First-principles data

Q: What does PBE+D3(BJ) give for SbVSe4 [P-6m2] ((0001) in-plane biaxial strain of -2%)?
A: The strain perpendicular to the (0001) plane is 1.220 %.

Q: What does PBE+D3(BJ) give for SnPt3SSe7 [P3m1] ((0001) in-plane biaxial strain of +0.8%)?
A: The strain perpendicular to the (0001) plane is -1.291 %.

Task: estimate the DFT-PBEsol result for Zn8S5Se3 [P3m1] ((0001) in-plane biaxial strain of +3%).
Answer: strain perpendicular to the (0001) plane -1.838 %

Q: What does DFT-PBEsol give for Zr4InAlN2 [P-6m2] ((0001) in-plane biaxial strain of +1%)?
A: The strain perpendicular to the (0001) plane is -0.797 %.

Q: What does rev-vdW-DF2 give for Ge2BiSb3Te8 [R3m] ((0001) in-plane biaxial strain of -1.5%)?
A: The strain perpendicular to the (0001) plane is 1.670 %.

Task: estimate the rev-vdW-DF2 result for NbWS3Se [P3m1] ((0001) in-plane biaxial strain of +3%).
Answer: strain perpendicular to the (0001) plane -1.001 %

Q: What does DFT-PBE give for MoN (molybdenum mononitride) [P63/mmc] ((0001) in-plane biaxial strain of +1.6%)?
A: The strain perpendicular to the (0001) plane is -0.862 %.

Q: What does rev-vdW-DF2 give for Mo2SeTe3 [P-6m2] ((0001) in-plane biaxial strain of -0.5%)?
A: The strain perpendicular to the (0001) plane is 0.238 %.

Q: What does DFT-r2SCAN give for Ge7C [P3m1] ((0001) in-plane biaxial strain of +1.6%)?
A: The strain perpendicular to the (0001) plane is -0.394 %.

Task: estimate the DFT-PBEsol result for TiO2 (titania) [P3221] ((0001) in-plane biaxial strain of -0.75%).
Answer: strain perpendicular to the (0001) plane 0.991 %

Q: What does DFT-PBE give for Cd3S2Se [P3m1] ((0001) in-plane biaxial strain of +0.75%)?
A: The strain perpendicular to the (0001) plane is -0.647 %.

Q: What does DFT-PBE give for GaAlSb2 [R3m] ((0001) in-plane biaxial strain of +1.5%)?
A: The strain perpendicular to the (0001) plane is -0.707 %.

Task: estimate the PBE+D3(BJ) result for cinnabar-type mercuric selenide ((0001) in-plane biaxial strain of -1%).
Answer: strain perpendicular to the (0001) plane 0.860 %

Task: estimate the DFT (LDA) result for Au2AgSn [P-6m2] ((0001) in-plane biaxial strain of -1%).
Answer: strain perpendicular to the (0001) plane 1.705 %

Task: estimate the DFT-PBE result for InAlN2 [P3m1] ((0001) in-plane biaxial strain of +1.5%).
Answer: strain perpendicular to the (0001) plane -0.827 %

Task: estimate the DFT-PBE result for CdZnS2 [R3m] (-2% biaxial strain in the (0001) plane).
Answer: strain perpendicular to the (0001) plane 1.419 %